Computed values

r2SCAN gives InP (F-43m) with C replacing 3.7% of the In atoms (7.3×10²⁰ cm⁻³) (neutral dopants periodically arranged on sites of 3m symmetry, undoped lattice constants from r2SCAN+rVV10) (remark: not checked against measurements; another form is close in energy, and other methods may prefer it) an interatomic distance from C averaged over its first nearest neighbors (1NN) of 2.196 Å, a shortest C nearest-neighbor distance of 1.869 Å, a longest bond length around C of 3.175 Å, a C off-center displacement of 0.71 Å, a net magnetisation per impurity atom of 1 μ_B and an average first-shell distance around the replaced atom in the undoped lattice of 2.549 Å.
r2SCAN predicts that SiGe (F-43m) with 6.25% of the Ge atoms replaced by C (1.5×10²¹ cm⁻³) (periodically doped ordered alloy, neutral dopants in the -43m-symmetric configuration, cell held at the pristine r2SCAN size and shape) (remark: not checked against measurements) has an interatomic distance from C averaged over its first nearest neighbors (1NN) of 2.033 Å, a C off-center displacement of 0.00 Å and an average first-shell distance around the replaced atom in the undoped lattice of 2.402 Å.